Computed values

When BeRbAs (P6<sub>3</sub>/mmc, hexagonal) is calculated with HSE, the crystallographic density D<sub>x</sub> is 3.844 g/cm3, the average nearest-neighbor distance is 2.692 Å, the unit cell dimension a is 3.893 Å, the c-axis lattice parameter is 11.15 Å and the mean distance d<sub>avg</sub> of the 3 nearest atoms from the As site is 2.248 Å.
We ran HSE on cubic perovskite MgCsF<sub>3</sub> and found that its crystallographic density D<sub>x</sub> is 4.766 g/cm3, its average nearest-neighbor distance is 2.280 Å, its unit cell dimension a is 4.210 Å and its mean distance d<sub>avg</sub> of the 4 nearest atoms from the Mg site is 2.105 Å.